DFT results

Ge2BiSbS5 (space group R3m), +1.6% uniaxial strain along [0001] by rev-vdW-DF2 → strain energy 0.532 meV atom⁻¹, tension-positive uniaxial stress 0.519 GPa
Ta2O5 (space group Cm), shear strain of +0.75% between the [001] and [010] directions by DFT-PBEsol → hole effective mass (harmonic mean over directions) 2.108 m₀, strain energy 0.131 meV atom⁻¹, shear stress τ 0.461 GPa
W2HfSnSe8 (space group C2/m) by PET-MAD-S 1.6 (machine-learned potential) → incompressibility 35 GPa
Ti4Si3Ge (space group Fmmm), uniaxial [001] strain of -2.4% by MACE-MPA-0 (machine-learned potential) → atomic volume 14.8 Å³ per atom